r2SCAN gives Mg<sub>2</sub>Mn<sub>2</sub>S<sub>3</sub>Se in Cm, #8 (ε = +3% along [001], all other strain components zero) a hole mass (harmonic mean over directions) of 0.955 m_e, a largest spin moment on one atom of 4.378 μB, an energy relative to the unstrained cell of 6.016 meV/atom and a uniaxial stress, positive in tension of 2.749 GPa.
rVV10 predicts that XeC<sub>2</sub>O<sub>4</sub>F<sub>2</sub> in C2/m, #12 (-1.5% equibiaxial strain in (100)) (remark: doubtful) has a hole mass (harmonic mean over directions) of 4.176 m_e.
PBEsol predicts that LuBiC<sub>3</sub>N<sub>6</sub> in R3, #146 (-2% equibiaxial strain in (0001)) has a hole mass (harmonic mean over directions) of 1.600 m_e, an energy relative to the unstrained cell of 3.504 meV/atom and a mean in-plane stress, positive in tension of -1.527 GPa.
HLE17 predicts that HgCd<sub>3</sub>SeTe<sub>3</sub> in Cm, #8 has a hole mass (harmonic mean over directions) of 0.229 m_e.
r²SCAN+D3(BJ) predicts that C<sub>7</sub>H<sub>11</sub>NO<sub>4</sub> in P2<sub>1</sub>, #4 (remark: doubtful) has a hole mass (harmonic mean over directions) of 4.283 m_e.
LDA gives KLiNb<sub>2</sub>S<sub>6</sub> (potassium lithium niobium sulfide) in R3, #146 a hole mass (harmonic mean over directions) of 0.607 m_e.
TASK gives MgHg4S4Te in I-4m2 (remark: doubtful) a hole mass (harmonic mean over directions) of 0.193 m_e.
PBEsol gives ScGaO<sub>3</sub> (scandium gallium oxide) in P6<sub>3</sub>/mmc, #194 (same cell size and shape as ScInO<sub>3</sub>) a hole mass (harmonic mean over directions) of 0.519 m_e.
r²SCAN+D3(BJ) predicts that C<sub>2</sub>H<sub>6</sub>Zn in P2<sub>1</sub>/c, #14 (pressurized to 2 GPa) (remark: doubtful) has a hole mass (harmonic mean over directions) of 1.949 m_e.
HSE06+D3(BJ) gives C4F6 in R-3m (remark: doubtful) a hole mass (harmonic mean over directions) of 8.408 m_e.
LDA gives Xe in Im-3m, #229 (remark: doubtful) a hole mass (harmonic mean over directions) of 1.048 m_e.
MVS predicts that In<sub>3</sub>GaP<sub>2</sub>Sb<sub>2</sub> in Amm2, #38 has a hole mass (harmonic mean over directions) of 0.181 m_e.
PBEsol gives Ag<sub>2</sub>CdSiS<sub>3</sub>Te in Cm, #8 a hole mass (harmonic mean over directions) of 0.687 m_e.
PBEsol gives In<sub>4</sub>GaAlP<sub>6</sub> (indium gallium aluminum phosphide) in Cm, #8 a hole mass (harmonic mean over directions) of 0.176 m_e.
r2SCAN gives Cd6S2SeTe3 in Cm (+1% biaxial strain in the (001) plane) a hole mass (harmonic mean over directions) of 0.242 m_e, an energy relative to the unstrained cell of 0.872 meV/atom and a mean in-plane stress, positive in tension of 0.537 GPa.
PBEsol gives Li<sub>2</sub>Ta<sub>2</sub>SeTe<sub>3</sub> in P3m1, #156 (pressurized to 4 GPa) a hole mass (harmonic mean over directions) of 0.780 m_e.
LMBJ gives Pb<sub>2</sub>YNbO<sub>6</sub> (lead yttrium niobium oxide) in C2/m, #12 a hole mass (harmonic mean over directions) of 0.869 m_e.
r2SCAN gives Mg2CdS2Te in Cmc21 (+4.5% biaxial strain in the (001) plane) (remark: doubtful) a hole mass (harmonic mean over directions) of 1.181 m_e.
r²SCAN+D3(BJ) predicts that C<sub>6</sub>H<sub>4</sub>N<sub>2</sub>O<sub>4</sub> in P2<sub>1</sub>/c, #14 (pressurized to 3 GPa) (remark: doubtful) has a hole mass (harmonic mean over directions) of 2.715 m_e.
r2SCAN predicts that Ag3TlGa2Se6 in I-4 has a hole mass (harmonic mean over directions) of 0.139 m_e.
rSCAN predicts that LiIn<sub>2</sub>S<sub>3</sub>I in Cm, #8 (remark: doubtful) has a hole mass (harmonic mean over directions) of 0.967 m_e.
BEEF-vdW gives InAl3SbAs3 in Pmm2 a hole mass (harmonic mean over directions) of 0.148 m_e, a shear modulus (Hill average) of 32.55 GPa, a Young's modulus (Hill average) of 81.78 GPa, a Poisson's ratio (Hill average) of 0.256 and a Vickers hardness (empirical estimate) of 4.915 GPa.
mBJ gives KAlO<sub>2</sub> (potassium aluminum oxide) in P6<sub>3</sub>/mmc, #194 a hole mass (harmonic mean over directions) of 2.721 m_e.
r²SCAN+rVV10 predicts that C<sub>6</sub>H<sub>4</sub>F<sub>8</sub>N<sub>2</sub>O<sub>6</sub> in P-1, #2 (ε = -1.5% along [100], all other strain components zero) (remark: doubtful) has a hole mass (harmonic mean over directions) of 4.815 m_e.
LDA gives C<sub>11</sub>H<sub>24</sub>Cl<sub>6</sub>In<sub>2</sub>Te<sub>2</sub> in P-1, #2 a hole mass (harmonic mean over directions) of 4.615 m_e.
mBJ gives CSe<sub>2</sub> in Pnma, #62 a hole mass (harmonic mean over directions) of 1.340 m_e.
TASK gives Na<sub>4</sub>CdAs<sub>2</sub> (sodium cadmium arsenide) in R-3m, #166 (+2.4% (0001) biaxial strain, out-of-plane dimension fixed) a hole mass (harmonic mean over directions) of 1.018 m_e.
v2-sregTM predicts that K<sub>3</sub>AsS<sub>4</sub> in I-43m, #217 (same cell size and shape as Rb<sub>3</sub>AsS<sub>4</sub>) has a hole mass (harmonic mean over directions) of 1.824 m_e.
PBEsol gives Pb<sub>2</sub>CdS<sub>2</sub>Se in Imm2, #44 (sheared by +2.25% between the [001] and [100] axes) a hole mass (harmonic mean over directions) of 0.213 m_e, an energy relative to the unstrained cell of 1.403 meV/atom and a shear stress of 0.814 GPa.
r²SCAN+D4 predicts that C<sub>4</sub>H<sub>4</sub>GaI<sub>3</sub>N<sub>2</sub> in P-1, #2 (-3.6% (010) biaxial strain, out-of-plane dimension fixed) (remark: doubtful) has a hole mass (harmonic mean over directions) of 1.665 m_e.
r2SCAN predicts that C<sub>6</sub>H<sub>8</sub>O<sub>4</sub> in P1, #1 (pressurized to 4 GPa) (remark: doubtful: the cell's symmetry or starting geometry may have kept it from a lower structure) has a hole mass (harmonic mean over directions) of 4.298 m_e.
rVV10 predicts that C<sub>10</sub>H<sub>5</sub>ClF<sub>2</sub>P<sub>2</sub>OS in P-1, #2 (remark: doubtful) has a hole mass (harmonic mean over directions) of 3.060 m_e.